At the ωB97M-V/C-PCM//B3LYP-D4 level, the aqueous cleavage of the Si-Si bond of Si(SiH3)2F-SiH3 (a cluster model of silicon) by HF2⁻ (3 further explicit waters, etchant at 1 mol/L, an alternative to the lowest path found, associative path) (remark: this method missed its lab check; rough, as a constrained structure stands in for a saddle) shows a ΔG‡(25 °C, largest rise from reactants or any earlier minimum) of 75.2 kJ mol⁻¹. At the ωB97M-V//ωB97X-D3(BJ) level, the gas-phase dissociative electron attachment e⁻ + Ta(OMe)2 → Ta(OMe) + OCH3⁻ (remark: not checked against measurements; a ground state's spin is unsure) shows a 0 K thermochemical limit for the reaction of 3.96 eV. According to optB88-vdW//rev-vdW-DF2, SiH2OCH(CH2N(CH3)2)(CH3)* → SiHOCH(CH2N(CH3)2)(CH3)* + H* on the Ni-terminated δ-Ni2Si(100) surface (b < a < c) (remark: not checked against measurements) has an energy change of the surface reaction, each species adsorbed on its own of 0.32 eV. At the optB88-vdW//PBE0-D3(BJ) level, the gas-phase reaction cyclo[C(CH2CH3)(SiCl3)CHCHCHCH] → cyclo[C(CHCH3)CHCHCHCH] + SiHCl3 (remark: the same calculation in ωB97M-V missed its lab check on main-group barriers) shows a single-step activation enthalpy at 298 K of 274.8 kJ mol⁻¹. According to transition-state theory on r2SCAN+rVV10, the reaction Ga(CH3)3(g) + NH2* → NH(Ga(CH3)2)* + CH4(g) (exchange with a surface group; the two bonds swap partners) at a surface Ga atom on H-terminated GaN(0001) apart from the reaction site (H on 3 of every 4 surface atoms, including a neighbouring Ga, 1.05 nm² slab cell) (remark: not checked against measurements; other bonds change too; the surface rearranged as it relaxed) has a base-10 logarithm of the per-site rate (s⁻¹, per free site) of barrier crossing from the gas at 1 Torr and 700 °C of -1.0, a base-10 logarithm of the per-site rate (s⁻¹, per free site) of barrier crossing from the gas at 1 Torr and 900 °C of -0.8 and a base-10 logarithm of the per-site rate (s⁻¹, per free site) of barrier crossing from the gas at 1 Torr and 1100 °C of -0.5. At the transition-state theory with Eckart tunneling on PBE0-D3(BJ)//ωB97X-D3(BJ) level, the gas-phase reaction SiF4 + HCl → SiClF3 + HF (remark: the same calculation in ωB97M-V missed its lab check on rates) shows a log₁₀[k_∞(100 °C)/(cm³ molec⁻¹ s⁻¹)] of -33.1, a log₁₀[k_∞(200 °C)/(cm³ molec⁻¹ s⁻¹)] of -28.8, a log₁₀[k_∞(300 °C)/(cm³ molec⁻¹ s⁻¹)] of -25.9 and a log₁₀[k_∞(400 °C)/(cm³ molec⁻¹ s⁻¹)] of -23.8. At the RPBE-D3//r2SCAN+rVV10 level, AlMe3 adsorbed on AlN(0001), with NH2 on three in four of the top Al atoms and NH3 on the rest (not dissociated, surface concentration 1.00E14 cm-2) (remark: not checked against measurements; the slab has an unscreened polarization field; counts from the monomer, though the vapour can be largely dimers) shows a binding energy to the surface (negative if bound) of -1.02 eV. According to HSE06 hybrid DFT, polar orthorhombic (Pca2_1) HfO2, Gd on 6.25% of cation sites, Sc on 6.25% of cation sites, compensating O vacancies on 3.12% of O sites (relaxed lattice parameters and positions (zero stress), one Hf28Gd2Sc2O62 SQS, no configurational averaging) (remark: not checked against measurements) has a bulk modulus (Voigt–Reuss–Hill average) of 208 GPa and a Hill-averaged shear modulus of 100 GPa. According to harmonic transition-state theory on RPBE//rev-vdW-DF2, the reaction Ta(CH3)* → Ta* + CH3* on N-terminated ε-TaN(10-11) has a base-10 logarithm of the forward reaction rate constant in s⁻¹ at 200 °C of -1.0, a base-10 logarithm of the forward reaction rate constant in s⁻¹ at 300 °C of 1.2, a base-10 logarithm of the forward reaction rate constant in s⁻¹ at 400 °C of 2.7 and a log10 of the site-normalized backward rate constant in s⁻¹ at unit coverages, 300 °C of 7.6. At the optB88-vdW//rev-vdW-DF2 level, the reaction NH2* + O* → NH* + OH* on Si-terminated C54-TiSi2(111) (remark: the same calculation in rev-vdW-DF2 missed its lab check; the surface itself rearranges) shows an activation barrier with respect to the separately adsorbed reactants of 0.89 eV. According to r2SCAN+rVV10//rev-vdW-DF2, CH4(ads) on Mo(111) (remark: the same calculation in rev-vdW-DF2 missed its lab check) has a ΔE_ads (negative for stable adsorption) of -0.27 eV. According to r2SCAN ΔSCF on r2SCAN+rVV10 geometries, an O atom (bonded to C and Si of the surface) of adsorbed atomic O on H-terminated 4H-SiC(0001) (one H per surface Si) (adsorbed at an areal density of 1.02/nm²) (remark: not checked against measurements; at best metastable, as a reacted form is lower; a bond of the surface opens) has an O 1s XPS peak shift in binding energy, referenced to O with 2 bonded H neighbours in H2O vapour of -3.11 eV, an initial-state contribution to the O 1s core-level shift relative to O bonded to 2 H in gas-phase H2O of 0.91 eV and a final-state relaxation contribution to the O 1s chemical shift from oxygen bonded to 2 hydrogen atoms in the free H2O molecule of -4.02 eV. At the r2SCAN meta-GGA level, carbon (Fd-3m) (under (110)[1-10] shear, all other stress components relaxed) shows an E_strain at shear strain γ = 21% of 380.3 meV per atom, an E_strain at shear strain γ = 24.5% of 514.1 meV per atom, an E_strain at shear strain γ = 28% of 664.6 meV per atom, an E_strain at shear strain γ = 31.5% of 828.3 meV per atom, an E_strain at shear strain γ = 35% of 1003.0 meV per atom and an E_strain at shear strain γ = 38.5% of 1185.1 meV per atom. At the r2SCAN+rVV10 level, the band of the bend of NH bonded to C and Hf (mixed with the bend of CH bonded to two C; C-C stretch of CH bonded to two C; the higher in wavenumber of 2 such; one mode per cell) at the reacting site after the step OH* + aniline → NHPh* + H2O on hydroxylated m-HfO2(-111) with 2.3 terminal and 2.3 bridging OH groups per nm² (slab model with a cell area of 1.3 nm²) (remark: such values missed their lab check in r2SCAN+rVV10; the product may have lower forms) shows a vibrational frequency in the harmonic approximation of 1210 cm-1 and a ν̃_harm with H replaced by ²H of 962 cm-1. According to DLPNO-CCSD(T)/CBS//B3LYP-D4 plus ωB97M-V/SMD solvation, the reaction H2O + GeF(OH)2(OSiH3) → SiH3(OH) + GeF(OH)3 in aqueous solution (1 mol dm⁻³ in pure water, undissociated forms, no explicit solvent) (remark: checked against only a few measurements) has a Gibbs free energy of reaction at 25 °C of -2.1 kJ mol⁻¹. At the DD-PBE0 on HSE06 geometries level, a pair made of nitrogen at the oxygen position and nitrogen at the oxygen position in quartz (silicon(IV) oxide) (P3_221) (charge state -1, total spin 1/2, approximate point group C1) (remark: HSE06, which gave the structure, may spread the hole too far) shows a combined contribution of all nitrogen atoms to the net spin magnetisation of 0.97 electrons, a combined contribution of all oxygen atoms to the net spin magnetisation of 0.03 electrons and a combined contribution of all silicon atoms to the net spin magnetisation of -0.01 electrons.